DFT results

argutite (germania), As_Ge-Vac_Ge pair, charge -2, spin 1/2, about C1 symmetry by PBEsol on HSE06 geometries -> net spin on all the As atoms 0.00 electrons, net spin on all the Ge atoms -0.02 electrons, net spin on all the O atoms 1.02 electrons